Computed values

ZrAl [Cmcm], added Zr atom, having taken the site of one Al, which it pushed off
functional: RPBE + dilute-defect thermodynamics
remark: not checked against measurements; may depend on the cell's size
effective defect formation energy in the stoichiometric compound at low temperature: 3.36 eV